hybrid DFT (HSE06) run on Ba2AlNbO6 (R-3m, No. 166) finished: calculated smallest direct gap = 4.22 eV, calculated band gap including spin-orbit coupling = 4.22 eV
hybrid DFT (HSE06) run on Sn2As2Se5 (P-3m1, No. 164) finished: calculated smallest direct gap = 0.52 eV, calculated band gap including spin-orbit coupling = 0.28 eV, calculated min. direct gap (incl. SOC) = 0.48 eV
hybrid DFT (HSE06) run on Cs2CdV2O6Cl2 (Cm) finished: calculated smallest direct gap = 4.32 eV, calculated band gap including spin-orbit coupling = 4.17 eV
hybrid DFT (HSE06) run on RaCoOsO6 (P312, No. 149) finished: calculated smallest direct gap = 1.95 eV
DFT (r2SCAN) run on CaEuO(BO3) (Pnma) finished: calculated smallest direct gap = 0.52 eV
GW (G0W0@r2SCAN) run on ordered GeSe0.5S1.5 (Cm, No. 8) finished: calculated smallest direct gap = 3.51 eV, quasi-particle pole strength at the valence band top = 0.76, Z_CBM = 0.79, calculated band gap including spin-orbit coupling = 3.40 eV, calculated min. direct gap (incl. SOC) = 3.51 eV
hybrid DFT (HSE06) run on TlSrTiBr6 (Cc, No. 9) finished: calculated smallest direct gap = 2.58 eV, calculated band gap including spin-orbit coupling = 2.57 eV
hybrid DFT (HSE06) run on Sr2LaPaBi4 (P2/m) finished: calculated smallest direct gap = 0.45 eV, calculated band gap including spin-orbit coupling = 0.00 eV
hybrid DFT (HSE06) run on PdScTeO6 (P42nm, No. 102) finished: calculated smallest direct gap = 0.52 eV
hybrid DFT (HSE06) run on NaCe5Te8 (I-4, No. 82) finished: calculated smallest direct gap = 1.70 eV
hybrid DFT (HSE06) run on Sr3S2Cl2 (C2/m, No. 12) finished: calculated smallest direct gap = 4.53 eV, calculated band gap including spin-orbit coupling = 4.25 eV
hybrid DFT (HSE06) run on Th3PN3 (R-3, No. 148) finished: calculated smallest direct gap = 1.25 eV, calculated band gap including spin-orbit coupling = 1.13 eV, calculated min. direct gap (incl. SOC) = 1.22 eV